HfMoS$_{4}$Se$_{4}$W$_{2}$ in Pm by DFT-LDA (remark: doubtful: it includes the strain energy of another functional's geometry) => ΔH$_{mix}$ relative to WMoS$_{2}$Se$_{2}$ (Pm) and WHfS$_{2}$Se$_{2}$ (Pm) -4.411 meV atom⁻¹